Simulation summary

With r²SCAN+rVV10, we obtain for a-Ge29Si21Te42Se8 (at.%) (remark: a learned potential made the glass) a dielectric constant (electronic part) of 12.7 and a zero-frequency dielectric constant of 18.5.
With r²SCAN+rVV10, we obtain for a-Ga28Ge8Si20Se44 (at.%) (remark: a learned potential made the glass; this method failed its lab check; its conductivities tend to be low) a κAF at 600 K of 0.249 W/(m·K).
With r²SCAN+rVV10, we obtain for a-S50As40Se10 (remark: a learned potential made the glass) a cv (harmonic, 500 K) of 0.447 J/(g K) and a cv (harmonic, 600 K) of 0.452 J/(g K).
With HSE06, we obtain for interstitial F in amorphous HfSiO4 (mean over sites) (remark: this method failed its lab check; a learned potential made the glass; the carrier often lies away from the defect) a trap level Et − Ev (0/−) of 1.01 eV and a trap depth Ec − Et (0/−) of 4.93 eV.
With r²SCAN+rVV10, we obtain for a-Ge31Te16Se53 (at.%) (remark: a learned potential made the glass) a density of 4.51 g/cm^3.
With r²SCAN+rVV10, we obtain for a-H32N31Si30B7 (ρ = 2.419 g/cm³) (remark: a learned potential made the glass) an average Born effective charge of B of 1.58 e, an average Born effective charge of H of -0.44 e, an average Born effective charge of N of -2.48 e and an average Born effective charge of Si of 2.66 e.
With r²SCAN+rVV10, we obtain for amorphous Al74B26 oxide (remark: a learned potential made the glass) a density of 2.928 g/cm^3, an E-modulus of 144.699 GPa, an average cation coordination number of 4.262, an average bond length of 1.731 angstrom and an energy of formation from the elements of -3.033 eV/atom.
Calculations on amorphous Si76La24 oxynitride with 66% N with r²SCAN+rVV10 (remark: a learned potential made the glass) yield a density of 3.995 g/cm^3, an E-modulus of 140.560 GPa, an average cation coordination number of 4.695, an average bond length of 2.026 angstrom and an energy of formation from the elements of -1.891 eV/atom.